Computed values

At the rev-vdW-DF2//r2SCAN+rVV10 level, a neutral Al atom on Ge's site in Ge(110) surface with Cl termination (1.36 nm² slab cell) (remark: r2SCAN+rVV10 missed its lab check; includes a rearrangement of the surface; includes the strain of a crowded layer) shows a segregation energy from the sixth layer to the top layer, with the top-layer site's Cl leaving as ½ Cl₂ (negative if favorable) of 0.65 eV.